{"compound": "Zr2Ni3Si4", "space_group": "Cmce, No. 64", "method": "r2SCAN", "integrated solar absorptance A_sol of an optically flat surface [%]": 47, "plasmonic quality factor −ε1/ε2 at 633 nm": 0.00, "reflectance at 633 nm [%]": 49, "T_vis (daylight, 10 nm thick film) [%]": 26, "reflectance contrast between polarisations at 633 nm [points]": 4, "median-to-maximum ratio of the plasma frequencies along the three principal axes": 0.92}